First-principles data

Task: estimate the DFT-r2SCAN result for Ge at the Si position (GeSi) (5-fold site) in La₂TiRh₄Si₃ (C222) (on 1 of 9 sublattice sites).
Answer: cell parameter a 5.876 Å, lattice constant b 5.877 Å, unit cell dimension c 10.42 Å, ⟨d⟩ from the doped site to its 5 NNs 2.503 Å and atomic volume change ΔΩ/Ω_0 0.516 %

Experimentally, undoped LuVO4 (I41/amd) has a band gap of 3.8 eV (single crystal).
Task: estimate the DFT-r2SCAN result for Ag at the vanadium position (Ag_V) in zircon lutetium orthovanadate (doped with 16.7% silver).
Answer: theoretical widest band gap in the vicinity of the Fermi level 2.005 eV and theoretical gap between the highest occupied and lowest unoccupied levels 0.643 eV

Q: What does PET-MAD-S 1.6 (machine-learned potential) give for a (110)-oriented surface of ScAgCuIn (F4̄3m) (13.8 Å thick)?
A: The specific surface energy is 1.22 J/m2.

Task: estimate the DFT-r2SCAN result for a (110)-oriented surface of TaPd₅Al₄ (P4/mmm) (6.3 Å thick).
Answer: average DOS within approximately ±0.2 eV of the Fermi level 0.382 states/eV per atom

Task: estimate the DFT-HSE06 result for Sr₂ZrTaO₆ (Fm3̄m).
Answer: theoretical E_gap 0.00 eV

Q: What does PBEsol+SOC give for Ti substituting for Sr in rock-salt SrO (Fm-3m) (1 in 16) (remark: doubtful: the moment doesn't fit the electron count, so bands are partly filled on this k-mesh)?
A: The total magnetization of the cell is 1.779 μ_B, the largest single-site spin moment (m_max) is 1.074 μ_B and the maximum absolute local orbital moment is 0.064 μ_B.

Q: What does PET-OMAD-S (machine-learned potential) give for a (001)-oriented surface of B-tantalum pentoxide (5.4 Å thick)?
A: The specific surface energy is 1.64 J/m2.

Task: estimate the HISS result for the (001) surface of Ti2Te (I4/mmm) (13.1 Å film).
Answer: average DOS within approximately ±0.2 eV of the Fermi level 0.626 states/eV per atom

Q: What does r2SCAN+D3(BJ) give for an isolated sheet of WMoS₂Se₂ (C2/m) (2 layers thick)?
A: The VBM depth below vacuum is 5.92 eV.

Q: What does HSE06+D3(BJ) give for Hf₂ZrS₃Se₃ (P31m)?
A: The theoretical widest band gap in the vicinity of the Fermi level is 1.388 eV and the theoretical gap between the highest occupied and lowest unoccupied levels is 1.388 eV.

Q: What does SCAN+rVV10 give for a neutral Ga antisite on the Sn site (GaSn) in In₆GaSn₂ (C2/m) (27-site supercell, all Δμ = 0 relative to the elemental phases) (remark: doubtful: it includes the strain energy of another functional's geometry)?
A: The defect formation enthalpy ΔH_f is 0.14 eV.

Task: estimate the HSEsol result for B at the C position (BC) in Sn₂Si₅C (Pm) (on 1 of 4 sublattice sites).
Answer: average DOS within approximately ±0.4 eV of the Fermi level 0.131 states/eV per atom

Task: estimate the DFT-HSE06 result for Cd substituting for Al in LiCuAl2Se4 (I-42m) (1 in 8).
Answer: theoretical widest band gap in the vicinity of the Fermi level 2.419 eV and theoretical gap between the highest occupied and lowest unoccupied levels 0.000 eV

Task: estimate the DFT-HSE06 result for CaMg₆VO₈ (P4/mmm) (remark: doubtful).
Answer: theoretical widest band gap in the vicinity of the Fermi level 2.337 eV

Task: estimate the LDA (VWN) result for a sheet of PbAt2 (R-3m) (1 layer).
Answer: theoretical minimum vertical band gap 2.263 eV

Q: What does HSE12s give for TaNb2Mo5 (I4/mmm)?
A: The theoretical E_gap is 0.00 eV.

Task: estimate the DFT-HSE06 result for a (001)-oriented surface of Pb₃S₂Br₂ (C2/m) (7.6 Å thick).
Answer: CBM depth below vacuum 3.60 eV

Task: estimate the TM result for a (101̄0)-oriented surface of PtNi₂Al₃ (P3̄m1) (7.2 Å thick) (remark: doubtful).
Answer: average DOS within approximately ±0.2 eV of the Fermi level 0.473 states/eV per atom

Q: What does DFT-HSE06 give for Bi at the Y position (BiY) in M-yttrium tantalate (C2/c) (on 1 of 8 sublattice sites)?
A: The ΔE_sub is 7.24 eV.

Task: estimate the DFT-PBEsol result for Mg₂Ge₂PSbAs₂ (C2).
Answer: hole eff. mass (directional harmonic avg.) 0.142 m_e, shear modulus (VRH average) 23.31 GPa, E_Hill 61.33 GPa, max. Γ phonon freq. (computed cell) 355.5 1/cm, mixing enthalpy with respect to C2 Mg₂Ge₂PAs₃ and C2 Mg₂Ge₂PSb₃ 4.742 meV atom⁻¹ and Poisson's ratio from the Hill-averaged bulk and shear moduli 0.316

Q: What does WC give for a neutral P-on-Cd antisite in Li4CdP2 (R-3m) (28-atom cell, from the pure elements) (remark: doubtful: it includes the strain energy of another functional's geometry)?
A: The defect formation enthalpy ΔH_f is 0.32 eV.

Task: estimate the DFT-r2SCAN result for a (110)-oriented surface of Nb₄RhPt₃ (P4/mmm) (7.9 Å thick).
Answer: work function φ 4.50 eV

Task: estimate the DFT-HSE06 result for Ti₅CrRh₄ (P4/mmm).
Answer: average DOS within approximately ±0.2 eV of the Fermi level 0.359 states/eV per atom

Q: What does r2SCAN+SOC give for Si at the C position (SiC) in Y₄CTe₂ (P1̄) (on 1 of 5 sublattice sites)?
A: The average DOS within approximately ±0.4 eV of the Fermi level is 0.585 states/eV per atom.

Q: What does optPBE-vdW give for W substituting for Nb in TiNbCo6 (P-6m2) (1 in 6) (remark: doubtful: it includes the strain energy of another functional's geometry)?
A: The ΔE_sub is 0.19 eV.

Q: What does DFT-HSE06 give for Pd at the Hf position (PdHf) in rock salt hafnium carbide (doped with 12.5% palladium)?
A: The average DOS within approximately ±0.4 eV of the Fermi level is 0.080 states/eV per atom.

Task: estimate the HSE12 result for a (001)-oriented surface of GeSi₃ (Pmmn) (slab thickness 16.4 Å, H-passivated).
Answer: VBM depth below vacuum 5.25 eV

Task: estimate the MACE-MPA-0 (machine-learned potential) result for a (010)-oriented surface of Mg₂CdZnSe₄ (Cm) (10.4 Å thick).
Answer: specific surface energy 0.32 J/m2

Q: What does DFT-HSE06 give for Sn substituting for Al in CoGa4Al (I4/mcm) (1 in 4)?
A: The average DOS within approximately ±0.4 eV of the Fermi level is 0.252 states/eV per atom.

Experiment gives MnAl (τ, P4/mmm) an ordered moment of 1.94 μB (for Mn).
Q: What does DFT-HSE06 give for MnAl (Pm-3m)?
A: The average DOS within approximately ±0.4 eV of the Fermi level is 0.305 states/eV per atom, the near-E_F spin polarization is -35.40 % and the largest single-site spin moment (m_max) is 3.467 μ_B.

Task: estimate the PET-OMat-S (machine-learned potential) result for AlIn₃PAsSb₂ (Amm2).
Answer: bulk elastic modulus 47 GPa

Q: What does HSEsol give for a (112̄0)-oriented surface of InCdTiCl₆ (P312) (9.9 Å thick)?
A: The CBM depth below vacuum is 3.93 eV.